1. TlAuCl4 (I41/a): r2SCAN+rVV10 static dielectric constant κ 12.9
2. InBr (Cmcm): DFT (r2SCAN) static dielectric constant κ 54.8 [measured: static permittivity 34.7]
3. CsV3O6(SeO3)2 (P6_3): DFT (r2SCAN) static dielectric constant κ 11.4
4. ordered K0.5Na0.5N3 (Cmme): DFT (r2SCAN) static dielectric constant κ 7.3
5. VO2F (P2_1): r2SCAN+rVV10 static dielectric constant κ 18.1
6. VTcO6 (P1): DFT (r2SCAN) static dielectric constant κ 50.9
7. AgI (R3m): DFT (r2SCAN) static dielectric constant κ 11.9 [measured: AgI (phase not stated): static permittivity 7 (low temperature)]
8. rock-salt AgBr: r2SCAN+rVV10 static dielectric constant κ 11.2 [measured: static permittivity 13.1 (at 2 MHz)]